First-principles data

Within optB88-vdW//rev-vdW-DF2, the reaction Ru(C6H6)* → Ru* + C6H6* on Ru(0001) (remark: the same calculation in rev-vdW-DF2 missed its lab check; DFT didn't follow the whole path) is found to have an intrinsic activation energy of the surface step, from the adsorbed reactant of 0.75 eV.
Within r²SCAN+rVV10//rev-vdW-DF2, SiHOH* dissociation into OH* and SiH* on Mo(110) (remark: the same calculation in rev-vdW-DF2 missed its lab check) is found to have an intrinsic activation energy of the surface step, from the adsorbed reactant of 0.75 eV.